First-principles data

rev-vdW-DF2 gives rhombohedral ordered Hf0.8Zr0.2N [R-3m, No. 166] (6 GPa) a density of states N(E) averaged over approximately EF ± 0.2 eV of 0.292 states/eV per atom.
DFT-r2SCAN predicts that orthorhombic TaNb2CN2 [Imm2, No. 44] (+1.5% (001) biaxial strain) has a density of states N(E) averaged over approximately EF ± 0.2 eV of 0.287 states/eV per atom, a strain energy Es of 8.142 meV atom⁻¹ and a ⟨σ∥⟩ (tension positive) of 7.982 GPa.
DFT-PBEsol predicts that trigonal Cs2AuMnCl6 [P-3m1, No. 164] (2 GPa) has a density of states N(E) averaged over approximately EF ± 0.2 eV of 0.476 states/eV per atom, a spin polarization near the Fermi level of 59.18 % and a largest on-site spin moment of 4.190 μ_B.
vdW-DF-cx predicts that orthorhombic BaSrRu2O6 [Amm2, No. 38] (uniaxial strain ε = +1% along [001]) has a density of states N(E) averaged over approximately EF ± 0.2 eV of 0.671 states/eV per atom, a strain energy Es of 0.663 meV atom⁻¹ and a uniaxial normal stress (compression negative) of 1.562 GPa.
revTPSS predicts that orthorhombic GaAlNP [Pmm2, No. 25] (remark: doubtful) has a density of states N(E) averaged over approximately EF ± 0.2 eV of 0.041 states/eV per atom.
DFT-PBE gives orthorhombic ordered Hf0.75Ti0.25N [Cmmm, No. 65] a density of states N(E) averaged over approximately EF ± 0.2 eV of 0.365 states/eV per atom.
Experiment gives Ag (Fm-3m) a plasma energy of 8.88 eV (Drude fit to reflectance). Experiment gives Ag (phase not stated) a plasma energy of 9.01 eV (Drude fit to measurements, epsilon infinity taken as 1). DFT-PBEsol predicts that hcp Ag [P63/mmc, No. 194] has a density of states N(E) averaged over approximately EF ± 0.2 eV of 0.280 states/eV per atom, a ħω_p (directional average) of 9.084 eV, a basal-plane Drude plasma energy ħω_p of 9.095 eV, a c-axis Drude plasma frequency of 9.061 eV, a direction-averaged resistivity scaling figure of merit (ρ0λ) of 8.189 10⁻¹⁶ Ω m² and a ρ0λ within the basal plane of 7.943 10⁻¹⁶ Ω m².
DFT (LDA) predicts that trigonal HfZrTiN3 [P3m1, No. 156] has a density of states N(E) averaged over approximately EF ± 0.2 eV of 0.351 states/eV per atom.
DFT-r2SCAN predicts that tetragonal CuSnO2 [P4mm, No. 99] has a density of states N(E) averaged over approximately EF ± 0.2 eV of 0.375 states/eV per atom and an average vF of 3.779 10⁵ m/s.
DFT-r2SCAN predicts that tetragonal NbRh [P4/mmm, No. 123] has a density of states N(E) averaged over approximately EF ± 0.2 eV of 0.795 states/eV per atom and an average vF of 6.253 10⁵ m/s.
TPSS predicts that tetragonal ordered In0.5Ga0.5N [P4/mmm, No. 123] (20 GPa) (remark: doubtful) has a density of states N(E) averaged over approximately EF ± 0.2 eV of 0.062 states/eV per atom.
PW91 predicts that tetragonal WNb3 [P4/mmm, No. 123] (-0.8% (100) biaxial strain) has a density of states N(E) averaged over approximately EF ± 0.2 eV of 1.134 states/eV per atom, a strain energy Es of 1.081 meV atom⁻¹ and a ⟨σ∥⟩ (tension positive) of -1.217 GPa.
optB86b-vdW+U predicts that a 2D form of VOBr (both in-plane lattice constants changed by +1%) (remark: doubtful: the run may have ended in a false, metastable or unconverged electronic or spin state) has a density of states N(E) averaged over approximately EF ± 0.2 eV of 0.689 states/eV per atom, a spin polarization near the Fermi level of 100 % and a largest on-site spin moment of 1.991 μ_B.
DFT (LDA) predicts that trigonal HfTaNbC3 [P3m1, No. 156] (with the lattice vectors of VTaNbC3) has a density of states N(E) averaged over approximately EF ± 0.2 eV of 0.254 states/eV per atom.
DFT-PBEsol gives BaMnAu2 [P4/mmm] a density of states N(E) averaged over approximately EF ± 0.2 eV of 0.666 states/eV per atom, an average vF of 4.815 10⁵ m/s, a spin polarization near the Fermi level of -42.47 % and a largest on-site spin moment of 3.871 μ_B.
DFT-PBEsol predicts that rock-salt InAs [Fm-3m] (-0.8% biaxial strain in the (111) plane) has a density of states N(E) averaged over approximately EF ± 0.2 eV of 0.559 states/eV per atom, an average vF of 8.476 10⁵ m/s, a strain energy Es of 0.938 meV atom⁻¹ and a ⟨σ∥⟩ (tension positive) of -0.824 GPa.
DFT (LDA) gives monoclinic ordered Si0.5Ge0.125Sn0.375 [Cm, No. 8] a density of states N(E) averaged over approximately EF ± 0.2 eV of 0.105 states/eV per atom, a GH of 38.44 GPa, an E_VRH of 96.55 GPa, a νH of 0.256, a Vickers hardness (empirical model) of 5.804 GPa and a longitudinal wave velocity of the polycrystalline aggregate of 5.047 km/s.
DFT-r2SCAN predicts that orthorhombic TaTi2Al6 [C222, No. 21] has a density of states N(E) averaged over approximately EF ± 0.2 eV of 0.993 states/eV per atom.
revPBE gives NaSrNbBiO6 [F-43m] a density of states N(E) averaged over approximately EF ± 0.2 eV of 0.174 states/eV per atom.
DFT-r2SCAN gives 6R-CaSi2 a density of states N(E) averaged over approximately EF ± 0.2 eV of 0.147 states/eV per atom.
DFT (LDA) predicts that hexagonal Mn3IrAl3Sn [P-6m2, No. 187] (-2.4% (0001) biaxial strain) (remark: doubtful) has a density of states N(E) averaged over approximately EF ± 0.2 eV of 0.787 states/eV per atom and a spin polarization near the Fermi level of 36.52 %.
DFT-PBE gives orthorhombic Cu6InBi [Pmm2, No. 25] (+3% (001) biaxial strain) a density of states N(E) averaged over approximately EF ± 0.2 eV of 0.300 states/eV per atom, a strain energy Es of 8.340 meV atom⁻¹ and a ⟨σ∥⟩ (tension positive) of 2.783 GPa.
DFT-PBE gives monoclinic Al2Cu [C2/m, No. 12] a density of states N(E) averaged over approximately EF ± 0.2 eV of 0.287 states/eV per atom.
optB86b-vdW gives orthorhombic PbSi2CGe2 [Imm2, No. 44] a density of states N(E) averaged over approximately EF ± 0.2 eV of 0.347 states/eV per atom.